formula  space group  system  lab value  method  result
cubic aluminum nitride (AlN)  F-43m  temperature: 300, grain: 2  AlN (P63mc): thermal conductivity = 170 W/(m K) (packaging ceramic)  Boltzmann equation in r²SCAN  mean lattice thermal conductivity at 300 K by the Boltzmann equation in r2SCAN 312.70 W/(m K); lattice thermal conductivity in its worst direction at 300 K by the Boltzmann equation in r2SCAN 312.70 W/(m K); ratio of the best direction's lattice thermal conductivity to the worst's at 300 K by the Boltzmann equation in r2SCAN 1.00; mean width of the phonons, as a share of their frequency, at 300 K by the Boltzmann equation in r2SCAN 0.18 %; share of the lattice thermal conductivity that is tunnelling between modes at 300 K by the Boltzmann equation in r2SCAN 0.56 %; mean lattice thermal conductivity in grains of 2 nm at 300 K by the Boltzmann equation in r2SCAN 5.40 W/(m K)
monoclinic barium tin oxide (BaSnO2)  Cc  -  -  DFT-r2SCAN  density 6.07 g/cm³; energy above competing phases 91 meV/atom; cohesive energy 4.94 eV/atom
orthorhombic ScGeSbTe4  Pnma  temperature: 900, bands: hse06, carriers: holes, doping: 19  -  AMSET without the carriers' screening of phonons (r²SCAN's bands fitted to HSE06's, with spin-orbit coupling)  Seebeck coefficient with 10¹⁹ holes per cm³ at 900 K by AMSET 302 μV/K; peak power factor with holes at 900 K by AMSET 14.6 μW/(cm K²); peak power factor with holes at 900 K by AMSET along the best axis 29.7 μW/(cm K²); ratio of the best axis's peak power factor with holes at 900 K by AMSET to the worst axis's at that doping 11.8; peak figure of merit with holes at 900 K for an assumed lattice 0.90
Lu3HfPt4Sn4  I-42m  (112) surface  -  DFT-r2SCAN  surface energy 1.40 J/m²
tetragonal AgGaS2  -  -  band gap = 2.62 eV (298 K), density = 4.72 g/cm³ (chalcopyrite, X-ray)  r²SCANh  calculated least direct gap 2.26 eV; calculated band gap with spin-orbit coupling 2.25 eV; density 4.67 g/cm³; energy above competing phases -77 meV/atom
BaAgSeF  P4/nmm  -  -  r²SCAN with the gap of HSE06, with independent particles  highest principal refractive index at 633 nm 2.45
rhombohedral copper sulfide (Cu4S5)  R3m  -  -  r²SCAN+rVV10  spin polarisation of the current, negative for the minority spin 0.00 %; root-mean-square Fermi velocity 4.74 10⁵ m/s; lowest plasma frequency of any direction 1.56 eV; resistivity times mean free path 19.7 10⁻¹⁶ Ω m²; resistivity times mean free path, along the best axis 14.1 10⁻¹⁶ Ω m²; resistivity times mean free path, along the worst axis 94.9 10⁻¹⁶ Ω m²
Li3Sr2NbP4  P-3m1  temperature: 900, bands: hse06, doping: 19  -  Boltzmann transport at a constant relaxation time (r²SCAN's bands fitted to HSE06's, with spin-orbit coupling)  Seebeck coefficient with 10¹⁹ holes per cm³ at 900 K from the bands alone 451 μV/K; conductivity mass with 10¹⁹ holes per cm³ at 900 K 0.73 mₑ; complexity factor with 10¹⁹ holes per cm³ at 900 K 1.9; peak power factor with holes at 900 K for 10 fs 32.2 μW/(cm K²); peak power factor with holes at 900 K for 10 fs along the best axis 35.5 μW/(cm K²); ratio of the best axis's peak power factor with holes at 900 K to the worst axis's at that doping 1.2
NaCaCu2O4  I4/mmm  -  -  DFT-r2SCAN  density 4.71 g/cm³; energy above competing phases 104 meV/atom; cohesive energy 4.27 eV/atom; states at Fermi level 0.33 per eV per atom
Li4Ag3Sb2  P3m1  -  -  DFT-r2SCAN  volume 18.1 Å³ per atom
Cs2RbSrSiS4Br  P21/c  -  -  DFT-r2SCAN  net magnetic moment 0.00 μB per atom
cubic Ru3Ge4As3(3 3 2) slab  Im-3m  -  -  DFT-r2SCAN  surface energy 1.21 J/m²
cubic lanthanum nitride (LaN)  F-43m  -  -  r²SCAN, on the structure from HSE06, of the electrons alone, at long wavelengths  refractive index in r2SCAN 2.718; birefringence in r2SCAN 0.000
tetragonal SrAcGaTiO6  P4/nmm  -  -  PBE0, of the electrons alone, at long wavelengths  birefringence 0.009; refractive index 2.106
cubic strontium aluminum vanadium oxide (Sr2AlVO6)  Fm-3m  -  -  DFT-r2SCAN  volume 10.9 Å³ per atom
tetragonal silver copper tantalum sulfide (Ag2CuTaS4)  P-42m  -  -  DFT-HSE06  volume 26.4 Å³ per atom